interstitial Bi impurity in hydrogenated silicon carbonitride dielectric (amorphous SiCN:H, [H] = 39 at.%), charge q = +1, E_F − E_VBM = E_g/2, mean of the per-cell minimum-energy sites by HSE06 on r²SCAN geometries (remark: not checked against measurements; the glass is a bond-switching model; the glass settled further in some cells) → formation energy with μ_Bi set to the energy of an isolated Bi atom 0.33 eV
platinum silicide (Pt3Si) (space group C2/m, no. 12) by optB88-vdW//rev-vdW-DF2 → formation energy per atom -0.46 eV atom⁻¹ [measured: Pt3Si (phase not stated): formation enthalpy = -211 kJ/mol (298 K)]
amorphous SiO2 slab bearing 4.1 OH per square nanometer of surface, band of the umbrella of CH3 bonded to C (mixed with the wag of CH2 bonded to C and N; 3 modes per cell) at the reacting site after the step O-H* + Hf(NEtMe)4 → O-Hf(NEtMe)3* + HNEtMe, lateral cell size 1.5 nm² by r²SCAN+rVV10 (remark: one small patch, and a learned potential made the glass; the product may have lower forms) → portion of the band attributable to the stated motion 68 %
H-free amorphous silicon oxycarbide with 9 at.% C (Si42C10O64 model), one He atom by r²SCAN on r²SCAN+rVV10 geometries (remark: not checked against measurements; the glass is a bond-switching model; in some cells the top is approximate, as no saddle converged) → median percolation barrier for permeation through 5 glass cells, each measured from the free gas 0.16 eV, median diffusion barrier over 5 cells (highest point on the lowest-barrier path through the glass, relative to the lowest-energy site) 0.16 eV
a-Si3N4 with 4.3 NH2/nm² and 4.3 NH/nm², tris(dimethylamino)(methyl)silane adsorbed, lateral cell area: 1.16 nm² by transition-state theory on optB88-vdW//r²SCAN+rVV10 (remark: not checked against measurements; one patch of a glass that a learned potential made; the slab has a lower form) → Arrhenius parameter E_a of molecular desorption at 250 °C 0.84 eV, log10[k_des,mol (s⁻¹)] at 150 °C 8.4, log10[k_des,mol (s⁻¹)] at 250 °C 10.4, log10[k_des,mol (s⁻¹)] at 350 °C 11.6, log10[k_des,mol (s⁻¹)] at 450 °C 12.5
Si-substituted Pca2₁ HfO2, 3.12% of cation sites, relaxed lattice parameters and positions (zero stress), one Hf31SiO64 SQS, no configurational averaging by r²SCAN+rVV10 (remark: not checked against measurements) → cell length a 5.245 Å, lattice constant b 5.002 Å, c 5.031 Å
gas-phase dissociative electron attachment e⁻ + InEtCl2 → InEtCl + Cl⁻ by PBE0-D3(BJ)//ωB97X-D3(BJ) (remark: not checked against measurements) → thermochemical onset at 0 K 0.30 eV
gaseous SiCl2(SMe2) by PBE0-D3(BJ) → shortest Si-Cl bond in the coordination sphere of the central atom 2.136 Å, largest Si-Cl separation between central Si and a ligand Cl 2.147 Å, d_Si-S (central atom-ligand bond) 2.447 Å, IAO atomic charge at the Si centre 0.40 e, QTAIM charge on the central Si 1.43 e
V–La pair (neutral atoms, isolated), lowest electronic state obtained, classical binary collision, repulsive part of the potential only, energy in the centre-of-mass frame by scalar-relativistic ωB97M-V (remark: not checked against measurements) → diffusion cross section at 100 eV 4.33 Å², diffusion cross section at 300 eV 2.74 Å², diffusion cross section at 1000 eV 1.47 Å², diffusion cross section at 3000 eV 0.773 Å²
gas-phase reaction SbH2(SMe) → SbH2 + SMe by a collision-limit estimate on PBE0-D3(BJ) (remark: not checked against measurements) → log10 of the upper-bound first-order rate constant (s⁻¹) in the high-pressure limit at 200 °C -7.7, log10 of the upper-bound first-order rate constant (s⁻¹) in the high-pressure limit at 300 °C -3.3, log10 of the upper-bound first-order rate constant (s⁻¹) in the high-pressure limit at 400 °C -0.2
AlN(10-10) slab with a single H adsorbed on every top-layer N and a single NH2 on every top-layer Al, band of the bend of NH bonded to Al and Si (the higher in wavenumber of 2 such; one mode per cell) at the reacting site after the step N-H* + SiMe3(NMe2) → N-SiMe3* + HNMe2, lateral cell size 0.9 nm² by r²SCAN+rVV10 (remark: the product may have lower forms) → ν̃_harm 1185 1/cm
interstitial H near the interface of amorphous ZrO2 on amorphous SiO2, 0.8 Å into the amorphous SiO2 from interface 1, bonded to 1 O at charge +1, bonded to 1 Zr at charge -1 by HSE06 (remark: one site in one model; includes a wider rearrangement of the stack; not converged with the cell's size; its depth differs with its charge; this method missed its lab check; includes rebonding) → mass-weighted distortion ΔQ (+1/-1) 19.6 amu^½ Å
gaseous AlMe(acac)⁻, triplet, anion of: (acetylacetonato)(methyl)aluminium by ωB97X-D3(BJ) (remark: a ground state's spin is unsure) → Hirshfeld partial charge on aluminum 0.21 e, Hirshfeld charge of the methyl ligand -0.32 e, sum of Hirshfeld atomic charges over the acetylacetonate ligand -0.89 e, Hirshfeld spin density on Al 0.79, net Hirshfeld spin population (α − β) on Me 0.11, Hirshfeld spin population on the acetylacetonato ligand 1.09
amorphous GeO2, reaction Ge-O + H2O → Ge-OH + H-O of one molecule with one Ge-O bond, at one 1.75 Å bond picked as typical, with the attacked Ge bonded to 4 O, and the leaving O to 2 Ge at an angle of 122° to the bond by PBE0-D3(BJ) on r²SCAN+rVV10 geometries (remark: not checked against measurements; a learned potential made the glass; other bonds change too) → energy of the unreacted molecule adjacent to the bond vs. the isolated molecule and guest-free glass -0.41 eV
adsorbed Rh(CH2CHCHCH2) on Rh(211) by rev-vdW-DF2 (remark: this method missed its lab check) → formation energy (reference species: Rh(s), CH4(g), H2(g)) 2.38 eV
iPrOH adsorbed on chlorinated monoclinic HfO2(-111), with 2.3 terminal Cl and 6.9 bridging Cl per nm², 0.76 intact molecules per nm² by ωB97M-V//r²SCAN+rVV10 (remark: not checked against measurements) → adsorption energy E_ads (negative = exothermic) -0.69 eV
gaseous IrCp(thf), name: (cyclopentadienyl)(tetrahydrofuran)iridium by ωB97X-D3(BJ) (remark: a ground state's spin is unsure) → minimum Ir–C distance between central atom and ligand 2.149 Å, max. central atom-ligand distance d(Ir-C) 2.324 Å, Ir–O separation 2.126 Å, Cp(centroid)–Ir–O angle 146 degrees
the gas-phase reaction PMe2(OEt) → PMe2 + OEt by a collision-limit estimate on ωB97M(2)//PBE0-D3(BJ) (remark: not checked against measurements) → log10 of the upper-bound first-order rate constant (s⁻¹) in the high-pressure limit at 200 °C -19.7, log10 of the upper-bound first-order rate constant (s⁻¹) in the high-pressure limit at 300 °C -12.8, log10 of the upper-bound first-order rate constant (s⁻¹) in the high-pressure limit at 400 °C -8.0
dissociation of adsorbed Al(CH3)2Cl into adsorbed Al(CH3)Cl and CH3 on Cu-precovered, Al-terminated θ-CuAl2(001) (21.9 Cu/nm²), simulation cell of 1.46 nm² in the surface plane by harmonic transition-state theory on r²SCAN+rVV10//rev-vdW-DF2 (remark: the same calculation in rev-vdW-DF2 missed its lab check on clean surfaces' barriers; the surface itself rearranges; the layer rearranges into a lower form than its reference; an adsorbed state may be short-lived; it may split as it lands; the layer has a lower arrangement that the search missed; the barrier may be too high, as the path starts above the reactants' lowest state; counts from the reactant's rearranged layer; the top may be too high, as its layer is in a higher form than the reactant's; the layer is metastable; may be too fast, as any rise to the separated fragments isn't counted) → log10 of the forward rate coefficient in s⁻¹ at 200 °C 7.4, log10 of the forward rate coefficient in s⁻¹ at 300 °C 8.5, log10 of the forward rate coefficient in s⁻¹ at 400 °C 9.2
Ru (space group P63/mmc, no. 194), isolated 0.23 nm thick (10-10) slab, 2-atomic-layer slab, Ru termination on both sides, each cut 0.78 Å above the adjacent layer, 300 K, current ∥ [1-210] by PBEsol on rescaled r²SCAN geometries (remark: not checked against measurements; the relaxation wasn't fully converged) → ballistic conductance per unit width at E − E_F = -0.2 eV 6.86 G₀/nm, ballistic conductance per unit width at E − E_F = -0.1 eV 7.00 G₀/nm, ballistic conductance per unit width at E − E_F = +0.1 eV 7.02 G₀/nm, ballistic conductance per unit width at E − E_F = +0.2 eV 7.05 G₀/nm
O-doped wurtzite Al0.67Sc0.33N with O on 12.5% of anion sites and charge-compensating vacancies on 4.17% of cation sites, unstressed, one Al30Sc16N42O6 SQS, +P to −P along the lowest unconstrained path located, 48 f.u. switched by PBEsol (remark: not checked against measurements) → polarization switching barrier 63.8 meV per formula unit
AlMe3 adsorbed on fluorinated hexagonal La2O3(0001), with 15.0 F per nm², coverage 0.83 per nm², intact by ωB97M-V//r²SCAN+rVV10 (remark: not checked against measurements; one of several forms of this termination; the surface is metastable, as it has a lower form) → E(adsorbate/surface) − E(surface) − ½E(Al2Me6) -0.95 eV
Si–H bond cleavage by water, assisted by aqueous H3PO4, in SiH(SiH3)2-H (a cluster model of Si), adduct-free direct pathway, 1 M etchant, 3 added explicit waters by ωB97M-V/C-PCM//B3LYP-D4 (remark: this method missed its lab check) → free energy of the pre-reaction complex with respect to the isolated reactants at 25 °C 34.4 kJ/mol, ΔG_TS relative to the free reactants at 25 °C (Si–O formed, Si–H broken, 4 H transferred) 142.9 kJ/mol, Gibbs free energy of the product complex relative to the separated reactants at 25 °C -16.8 kJ/mol
clean W(110), reaction [C4H7O]* + Hf(OtBu)4 → OtBu* + [C4H7O]Hf(OtBu)3* (Hf(OtBu)4 = tetrakis(tert-butoxo)hafnium) at a full inhibitor layer of butanal (bound by butanal → C4H7O* + ½ H2; 4.0 per nm²), less one molecule per cell,, 1.48 nm² supercell, gas pressure 10 Pa by transition-state theory on optB88-vdW//r²SCAN+rVV10 (remark: not checked against measurements; from a constrained structure, not a true saddle; with estimated vibrations) → log10 of the forward rate constant from the adsorbed state (s⁻¹) at 250 °C -19.1